- HfO2 (polar orthorhombic, No. 29) doped with Lu and Ta on 12.5% and 12.5% of the cation sites respectively, unstressed, a single quasi-random Hf24Lu4Ta4O64 supercell, uniform P reversal in which polar and spacer layers trade places: r²SCAN (remark: not checked against measurements) energy difference between the reversed and initial states at fixed dopant positions -4.9 meV per formula unit, spontaneous polarisation along c, taken as half the switched charge 51.5 μC/cm2